WMoSTe3 (space group P3m1, #156) was studied in r2SCAN+rVV10, where its lattice constant a equals 3.446 Å, its unit cell dimension c equals 27.65 Å, its mass density equals 8.112 g/cm³ and its mean nearest-neighbor separation equals 2.627 Å.

Within r2SCAN meta-GGA, Zr4TiTaN6 (space group Amm2, #38) (ε_biax = +2% in the (100) plane) is found to have a lattice constant a of 5.392 Å, a length of lattice vector b of 3.172 Å, a unit cell dimension c of 16.48 Å, a mass density of 7.985 g/cm³, a mean nearest-neighbor separation of 2.241 Å and a minimum first-shell coordination distance d_min of Ti of 2.234 Å.

Within r2SCAN meta-GGA, Na6CdSn2 (space group C2/m, #12) (ε_biax = -2% in the (100) plane) is found to have a lattice constant a of 10.35 Å, a length of lattice vector b of 5.347 Å, a unit cell dimension c of 9.168 Å, a mass density of 3.209 g/cm³, a mean nearest-neighbor separation of 3.014 Å and a minimum first-shell coordination distance d_min of Na of 3.120 Å.

Within HSE06 hybrid DFT, YAB (YAl3B4O12) (space group R32) (at 16 GPa) is found to have a lattice constant a of 9.132 Å, a unit cell dimension c of 6.945 Å, a mass density of 4.023 g/cm³, a mean nearest-neighbor separation of 1.469 Å, a minimum first-shell coordination distance d_min of B of 1.351 Å and a longest B bond length in the first coordination shell of 1.362 Å. Experiment gives YAl3B4O12 (R32) at ambient pressure a = 9.295 Å. Experiment gives YAl3B4O12 (huntite type, R32) at ambient pressure a density of 3.72 g/cm³ (single crystal).

Sc5CuSe6S2 (space group R3m) (-1% biaxial strain in the (0001) plane) was studied in HSE06 hybrid DFT, where its lattice constant a equals 7.670 Å, its unit cell dimension c equals 19.22 Å, its mass density equals 4.204 g/cm³, its mean nearest-neighbor separation equals 2.501 Å, its minimum first-shell coordination distance d_min of Sc equals 2.460 Å and its longest Sc bond length in the first coordination shell equals 2.741 Å.

Within HSE06 hybrid DFT, GeHfO3 (space group Pm-3m, #221) (P = 3 GPa) is found to have a lattice constant a of 4.054 Å, a mass density of 7.456 g/cm³, a mean nearest-neighbor separation of 2.195 Å, a minimum first-shell coordination distance d_min of Ge of 2.867 Å, a longest Ge bond length in the first coordination shell of 2.867 Å and a volumetric change of -1.588 %.

Li2CdSiS2Se2 (space group Cc, #9) was studied in r2SCAN meta-GGA, where its lattice constant a equals 11.23 Å, its length of lattice vector b equals 7.940 Å, its unit cell dimension c equals 7.940 Å, its mass density equals 3.531 g/cm³, its mean nearest-neighbor separation equals 2.296 Å and its lattice parameter β (conventional cell) equals 90.65 degrees.

Within r2SCAN meta-GGA, Cu3CS4 (space group I-42m) (-0.5% uniaxial strain along [001]) is found to have a lattice constant a of 5.036 Å, a unit cell dimension c of 9.666 Å, a mass density of 4.483 g/cm³, a mean nearest-neighbor separation of 2.012 Å, a minimum first-shell coordination distance d_min of S of 1.859 Å and a longest S bond length in the first coordination shell of 1.859 Å.